First-principles data

[PBEsol] diamond-cubic Ge [Fd-3m], interstitial Li, charge +1: distance between Li and its 4 nearest Ge neighbours = 2.56 angstrom, distance from Li to each of its 5th through 10th closest Ge neighbors = 2.87 angstrom
[PBEsol on r²SCAN+rVV10 geometries] free-standing HfO2 slab (parent phase: monoclinic P21/c, orientation: (-111), cation layers: 8), each face losing 4 O per 44 Å² and gaining 2 F for every O lost (remark: not checked against measurements): E_surf (mean of both faces, relative to the crystal and free HF and H2O at 0 K) = -0.9 J/m2, relative energy ΔE with the bulk m-phase (P21/c) and isolated HF and H2O at 0 K as reference states = -151.4 meV per cation, reaction energy ΔEr of the pristine film with HF, releasing H2O, per O replaced by 2 F (negative if favourable) = -1.405 eV, vacuum-level difference ΔE_vac between the two sides (absolute value) = 0.00 eV
[r2SCAN] cobalt impurity at the CSL Σ3 (111)[1-10] symmetric tilt boundary in face-centred cubic copper, replacing Cu at the grain-boundary plane, solute density 1/0.66 nm⁻² (remark: this method missed its lab check): ΔE_seg (bulk Cu substitutional reference, negative = exothermic segregation) = 0.11 eV
[r2SCAN] regular Si-O bond near the interface of Si4O5N2 on Si(001), 0.7 Å into the Si from interface 1, total charge 0, reaction: Si-O + HF → Si-F + H-O (remark: one path at one site in one model; not checked against measurements): initial-state energy relative to the isolated neutral site and gas-phase HF = 0.30 eV, ΔETS vs. neutral site + HF(g) = 0.71 eV, energy change from the isolated neutral site and gaseous HF to the final state = -0.71 eV
[transition-state theory on r²SCAN+rVV10] otherwise clean Si(001)-2×1 at ε∥ = +1.5%, reaction BH2* → BH* + H* (decomposition of an adsorbed fragment; the group's H moves to a surface Si atom that is three or more bonds from its site, and its B atom bonds to a surface Si atom that is two bonds from its site) at the two atoms of one dimer (Si-BH2 and Si-H), slab model with a 2.44 nm² lateral cell (remark: this method missed its lab check on barriers; a bare dimer is flat rather than buckled in some state; a spin crossing wasn't calculated; on this stretched face a flat dimer may be lower; other bonds change too; the surface rearranged as it relaxed): log10 of k in 1/s for the activated step at a temperature of 400 °C = 0.3, log10 of k in 1/s for the activated step at a temperature of 600 °C = 3.4, log10 of k in 1/s for the activated step at a temperature of 800 °C = 5.3, log10 of k in 1/s for the activated step at a temperature of 1000 °C = 6.6
[r²SCAN+rVV10 on rev-vdW-DF2 geometries] α-quartz SiO2(0001) with 9.7 geminal silanols per nm², ordered monolayer of the aminosilane C6H17NSi (O-H* + R-SiMe2(NMe2) → O-SiMe2R* + HNMe2, R = ethyl) (remark: this kind of calculation missed its lab check): coverage Γ of lowest E per molecule (tested at 1.95, 2.44 and 3.25) = 1.95 molecules/nm²
[CCSD(T)//ωB97X-D3(BJ)] the gas-phase dissociative electron attachment e⁻ + WO2H → W(O)H⁻ + O (remark: not checked against measurements; some of this molecule's thresholds have a large triples correction): Eth (thermochemical, 0 K) = 5.86 eV
[scalar-relativistic PBE0] isolated neutral Mg–Kr atom pair, lowest-energy electronic solution found, head-on encounter, energy as ECM (remark: not checked against measurements): closest-approach distance at 1000 eV = 0.4822 angstrom, closest-approach distance at 3000 eV = 0.3152 angstrom
[PBE0-D3(BJ)//ωB97X-D3(BJ)] gas-phase reaction e + SiF3I → SiF2I + F⁺ + 2e (remark: not checked against measurements): Eth (thermochemical, 0 K) = 23.89 eV
[r²SCAN+rVV10] MoS2 nanosheet one layer thick, carrying 11.5 Cl adatoms per square nanometre, periodic surface cell, 1.40 nm² in area (remark: a rebuilt layer, which a real surface needn't reach; from a provisional projection): Cl-Mo ICOHP (avg.), added Cl attached to 1 Mo = -4.26 eV, mean BO(Cl–Mo) by ICOBI, added Cl bonded to 1 Mo = 0.86
[RPBE//r²SCAN+rVV10] RuAl(110) with 4.0 chlorine atoms per square nanometre on the terrace, etch step *AlCl + *Cl → AlCl2(g) (the Al is an adatom, and takes Cl from the terrace), periodic surface cell, 1.00 nm² in area (remark: not checked against measurements; its electronic state is in doubt; r2SCAN+rVV10's magnetism here may be an artefact; the open-shell product is less sure): overall activation energy with desorption included, taken as the largest climb from any state to a later one = 2.71 eV
[HSE06] single F-for-O substitution in an amorphous InGaZnO4 model obtained by cooling at 270 K ps⁻¹, O site originally coordinated by Zn (1.93 Å) and two In (2.06 and 2.13 Å) (remark: a learned potential made the glass; not checked against measurements; one site in one model): O-vacancy filling reaction energy vs. ½F2 (q_empty = 0, q_filled = +1, EF at CBM, favorable below zero) = -4.76 eV, O-vacancy filling reaction energy vs. ½F2 (q_empty = +2, q_filled = +1, EF at CBM, favorable below zero) = -4.56 eV
[HSE06-D3(BJ)//r²SCAN+rVV10] Cu2O(100) with 5.6 bridging OH per nm² (a model of copper's native oxide), reaction O-H* + MoCl5 → O-MoCl4* + HCl at a full inhibitor layer of (dimethylamino)trimethylsilane (bound by SiMe3(NMe2) + H* → SiC3H9* + C2H7N; 2.8 per nm²), 1.43 nm² cell (remark: not checked against measurements): E(separated products) − E(separated reactants) = 0.41 eV
[r²SCAN+rVV10] one F atom on free-standing monolayer h-BN with a single B vacancy (remark: not checked against measurements; roughly relaxed, and needn't be a minimum or a saddle): energy relative to the free atom (held at the neck of the widest channel) = -1.78 eV
[G0W0 from r²SCAN + r²SCAN relaxation energies] ferroelectric orthorhombic zirconium dioxide, As(O) center, 4a site, nearest neighbours 3 Zr + 1 O, d_avg = 2.23 Å (remark: an unsure finite-size correction; the host's gap may be too narrow; not converged with the cell's size; not checked against measurements): transition level ε(5+/3+) measured from the VBM = 2.30 eV
[HSE06 ΔSCF on r²SCAN+rVV10 geometries] dimerized (100) face of Si0.5Ge0.5, each dimer carrying OH on its silicon atom and H on its germanium atom, with the OH groups zigzagging from side to side along the row, Mo atom (in Cl2HMoO2; bonded to 2 O, H and 2 Cl, and to Ge of the surface) of reacted MoO2Cl2 (split into Cl2MoO (on Ge and H) and O (on Ge and Si)), surface coverage 0.82 nm⁻² (remark: its lab check passed, but had no case like this; one random arrangement of the alloy; its calibration, in a metal, may not carry over; other products may be lower; less sure, as electrons probably drifted into a level that the hole pulls down; less sure for a transition metal in a compound): Mo 3d5/2 binding energy (referenced to the vacuum level of the adsorbate-free surface, calibrated to one measured line) = 234.97 eV
[ωB97M-V//ωB97X-D3(BJ)] the gas-phase ion-pair formation e⁻ + MoCpH → MoH⁺ + Cp⁻ + e⁻ (remark: not checked against measurements; a ground state's spin is unsure): Eth (thermochemical, 0 K) = 8.83 eV
[r²SCAN+rVV10] hydroxylated α-Al2O3(0001), with 15.3 bridging OH per nm², reaction O-H* + ZrCl4 → O-ZrCl3* + HCl (first ligand exchange), 1.37 nm² cell (remark: not checked against measurements; other bonds change too): E(separated products) − E(separated reactants) = -1.67 eV, reaction energy to the adsorbed product state, referenced to the separated reactants, before desorption = -2.37 eV, energy of desorption of the gaseous product = 0.70 eV
[r²SCAN molecular dynamics] bare Pt(111) surface, one impact of a neutral 6.8 eV Xe atom, target at 0 K, bombarded at 45° to the normal, line of incidence 0.88 and 1.29 Å from two Pt atoms in the top surface plane (remark: not checked against measurements; one trajectory, not a mean): kinetic energy of the reflected xenon atom = 3.23 eV, fraction of incident energy retained by the reflected Xe = 47.5 %, θf (scattered Xe, from normal) = 47 °, deflection angle of the reflected Xe from its incoming direction = 90 °
[HSE06] zircon-type hafnium silicate, N(O) center, most favourable atomic arrangement for each defect charge (remark: the supercell may bias an open shell's anisotropy; not checked against measurements): P_min (q = 0), lowest principal value of the elastic dipole tensor Pij (P > 0 for expansion) = 1.2 eV, intermediate eigenvalue of the elastic dipole tensor in charge state 0 (positive for lattice expansion) = 3.4 eV, largest principal value of the elastic dipole tensor in charge state 0 (positive for lattice expansion) = 6.8 eV
[PBEsol] charge-compensated Mo-doped polar orthorhombic HfO2 (Pca2_1) with Mo on 12.5% and vacancies on 6.25% of the cation sites, stress-free cell, one SQS of composition Hf26Mo4O64, uniform +P to -P reversal, polar ↔ spacer layers (remark: the same calculation in r2SCAN+rVV10 missed its lab check; real films switch at far lower fields): theoretical intrinsic coercivity from the steepest slope of the polarization-reversal path, forward = 12.1 MV/cm, intrinsic coercive field from the maximum slope of the switching path, backward = 6.5 MV/cm
[transition-state theory with Eckart tunneling on PW6B95-D3(BJ)//ωB97X-D3(BJ)] the gas-phase protolysis RhCl(CO)2 + (CH3)2NNH2 → Rh(CH3N(CH3)NH)(CO)2 + HCl (remark: the same calculation in ωB97M-V missed its lab check on rates; overstated, as the saddle lies below the reactants; the pair may be trapped as a complex): log₁₀ of the second-order rate constant (cm³ molecule⁻¹ s⁻¹) in the infinite-pressure limit at 100 °C = -10.8, log₁₀ of the second-order rate constant (cm³ molecule⁻¹ s⁻¹) in the infinite-pressure limit at 200 °C = -11.9, log₁₀ of the second-order rate constant (cm³ molecule⁻¹ s⁻¹) in the infinite-pressure limit at 300 °C = -12.7, log₁₀ of the second-order rate constant (cm³ molecule⁻¹ s⁻¹) in the infinite-pressure limit at 400 °C = -13.2
[r2SCAN] wurtzite Al0.75Sc0.25N co-doped with Hf on 2.08% of cation sites and C on 2.08% of anion sites, no applied stress, one SQS realization with cell contents Al35Sc12HfCN47, uniformly poled (one domain) (remark: not checked against measurements): stress-form piezoelectric constant (e33) = 2.34 C/m², stress-form piezoelectric constant (e31) = -0.71 C/m², stress-form piezoelectric constant (e15) = -0.24 C/m², e31,eff of a substrate-clamped thin film = -1.96 C/m²
[r²SCAN+rVV10] hydroxylated anatase TiO2(001), with 4.7 terminal OH per nm², after adsorbing 3.1 HCl per nm², 1.28 nm² cell (remark: from a provisional projection): pre-modification mean ICOHP of the back bonds to Ti that survive, at surface O that becomes bonded to 1 added H = -6.20 eV, mean ICOHP of the intact O–Ti back bonds after modification, for surface O bonded to 1 added H = -3.43 eV
[r2SCAN] Pca2₁ ZrO2 with 3.12% Ba on cation sites, compensated by vacancies on 1.56% of O sites, epitaxially strained to the (111) plane of the polar phase at -1% biaxial strain, in its own lowest-energy orientation, single Zr31BaO63 SQS (remark: not checked against measurements): shortest cell edge in the pseudocubic setting = 5.056 angstrom, second-longest pseudocubic lattice parameter = 5.105 angstrom, longest pseudocubic axis = 5.283 angstrom
[B2GP-PLYP-D3(BJ)//ωB97X-D3(BJ)] Br⁻ production by DEA to gas-phase OsBr4 with OsBr3 as the neutral fragment (remark: not checked against measurements; a ground state's spin is unsure): Eth (thermochemical, 0 K) = -0.42 eV
[ωB97M-V//ωB97X-D3(BJ)] gaseous GaCl3(PH3), name: trichloro(phosphine)gallium: Cl 3p AO contribution to the ionized MO (vertical ionization) = 66 %, P 3p AO contribution to the ionized MO (vertical ionization) = 24 %, P 3s AO contribution to the ionized MO (vertical ionization) = 6 %, √⟨r²⟩ of the orbital emptied upon vertical ionization = 2.4 angstrom
[r²SCAN+rVV10] bare Rh(111) surface, reaction OMe* + H* → MeOH (ligand's removal by adsorbed hydrogen; following MeOH → OMe* + H*), slab model with a 0.99 nm² lateral cell (remark: r2SCAN+rVV10's magnetism here may be an artefact): ΔZPE‡ = -0.10 eV, zero-point vibrational energy (ZPVE) correction to the reaction energy for forming the separated products = 0.09 eV
[r2SCAN] a-Al2O3/a-InGaZnO4 stack, int. 2 (remark: one small model of the interface; the same calculation in HSE06 missed its lab check): valence band offset, EV(a-InGaZnO4) − EV(a-Al2O3) = -0.10 eV, conduction band edge offset between amorphous InGaZnO4 and amorphous Al2O3 (positive when the InGaZnO4 edge is lower) = 2.96 eV
[HSE06 on r²SCAN geometries] a-In-Zn-O (cation ratio In:Zn = 1:3), O atom (bonded to 1 In and 3 Zn; 3.08 Å from the defect) at an O vacancy holding two H (charge +2; as one H on metal and a hydroxyl; the missing O was bonded to 1 In and 3 Zn; nearest metals Zn at 1.9 Å, Zn at 1.9 Å, In at 2.4 Å, Zn at 2.5 Å and Zn at 3.0 Å) (remark: such values missed their lab check; a learned potential made the glass): C_Q (e²qQ/h) of ¹⁷O = 1.07 MHz
[PBEsol on HSE06 geometries] cubic diamond (carbon), Cu(C) center, charge +1, spin 1, about C3v symmetry, nucleus: Cu with 7 C at 1.79 to 2.48 Å, part of the defect and with the most spin (remark: transition-metal guests' couplings missed their lab check; the orbital term is left out, and may be large): anisotropic part (A∥ − A_iso)/2 of the ⁶³Cu hyperfine interaction = -78.5 MHz
[transition-state theory on optB88-vdW//r²SCAN+rVV10] bare TiN(100), reaction [C2H3O2]* + Ru(C6H6)(chd) → [C2H3O2]Ru(C6H6)* + chd (Ru(C6H6)(chd) = (benzene)(1,3-cyclohexadiene)ruthenium) at a full inhibitor layer of acetic acid (bound by AcOH → C2H3O2* + ½ H2; 5.6 per nm²), 1.78 nm² cell, gas at 10 Pa (remark: not checked against measurements; a higher saddle may lie on the way; from a constrained structure, not a true saddle; the constraint may raise the top; with estimated vibrations): Arrhenius activation energy Ea with the adsorbed state as initial state, T = 250 °C = 4.32 eV, log10[k(250 °C)/s⁻¹] for the adsorbed precursor state reacting = -28.6, log10 of the reaction probability at 250 °C = -41.0